Computed values

Hf₂ZrCN(112̄0) in No. 160, d_slab = 8.1 Å | r2SCAN | mean distance to the nearest neighbour 2.141 Å | distance between the film's outermost nuclei 6.438 Å | shortest distance between two atoms 2.010 Å
rock-salt PbTe in Fm-3m, (110) surface, 6.8 Å film | PBEsol | mean distance to the nearest neighbour 3.141 Å | distance between the film's outermost nuclei 4.452 Å | shortest distance between two atoms 3.096 Å
CoAg in P-6m2, (11-20) surface, 8.0 Å film | PBEsol | mean distance to the nearest neighbour 2.432 Å | distance between the film's outermost nuclei 7.074 Å | shortest distance between two atoms 2.213 Å
MoIrCuAl₆(100) in No. 107, d_slab = 6.0 Å | LDA | mean distance to the nearest neighbour 2.472 Å | distance between the film's outermost nuclei 4.151 Å | shortest distance between two atoms 2.416 Å
MnP-type WP(100), d_slab = 5.8 Å | PBE | mean distance to the nearest neighbour 2.442 Å | distance between the film's outermost nuclei 4.649 Å | shortest distance between two atoms 2.387 Å
SnCd₂Se₂Te(112̄0) in No. 156, d_slab = 8.4 Å | PBEsol | mean distance to the nearest neighbour 2.699 Å | distance between the film's outermost nuclei 7.342 Å | shortest distance between two atoms 2.608 Å
In, (100) film, about 8 Å thick, with Al for the outermost In | PBEsol | mean distance to the nearest neighbour 2.871 Å | height between the outermost atoms 5.646 Å | distance from a replaced site to the nearest atom of the rest of the film 2.823 Å
β-InGaO₃(001), d_slab = 17.7 Å | PBEsol | mean distance to the nearest neighbour 1.897 Å | distance between the film's outermost nuclei 16.69 Å | shortest distance between two atoms 1.815 Å
KLaPdO₃(100) in No. 12, d_slab = 19.6 Å | PBE | mean distance to the nearest neighbour 2.229 Å | distance between the film's outermost nuclei 17.28 Å | shortest distance between two atoms 2.015 Å
In₂SiS(112̄0) in No. 160, d_slab = 4.3 Å | LDA | mean distance to the nearest neighbour 2.501 Å | distance between the film's outermost nuclei 3.268 Å | shortest distance between two atoms 2.466 Å
La₂ScFeO₆(112̄0) in No. 187, d_slab = 7.6 Å | PBE (remark: not the ground state) | mean distance to the nearest neighbour 2.021 Å | distance between the film's outermost nuclei 5.816 Å | shortest distance between two atoms 1.804 Å
ordered Cd₀.₅Zn₀.₅S(112̄0) in No. 156, d_slab = 5.9 Å | PBEsol | mean distance to the nearest neighbour 2.325 Å | distance between the film's outermost nuclei 4.391 Å | shortest distance between two atoms 2.241 Å